[SCAN0] Mg4ZnSTe4 [P1]: median optical excitation energy = 6.865 eV
[B1WC] triclinic Zn4As7P [P1]: median optical excitation energy = 4.712 eV
[HSE06] tetragonal MoPb2O5 [I4mm]: median optical excitation energy = 7.378 eV
[EV93] rock-salt PbSe [Fm-3m]: median optical excitation energy = 2.905 eV
[HSE06+D3] monoclinic WMo3S4Se4 [Pm]: median optical excitation energy = 5.054 eV, alloy formation enthalpy from the Pnnm parent compounds WSSe and MoSSe = -1.492 meV per atom
[r2SCAN] monoclinic Rh2P2SeS [P21]: median optical excitation energy = 3.483 eV, alloy formation enthalpy from the P213 parent compounds RhPSe and RhPS = 14.19 meV per atom
[mTASK] CdHgZn3Se5 [Cm]: median optical excitation energy = 6.817 eV
[revTPSS] cubic RhAsS [P213]: median optical excitation energy = 3.241 eV
[TASK] orthorhombic SnGa4Mg2GeN8 [Amm2]: median optical excitation energy = 8.541 eV
[PBEsol] Rb5CuO2Te [P4/mmm]: median optical excitation energy = 5.178 eV
[PBEsol] orthorhombic MgGeP2 [Fdd2]: median optical excitation energy = 4.089 eV
[MN15-L] monoclinic Al3Ga2P5 [Cm]: median optical excitation energy = 5.407 eV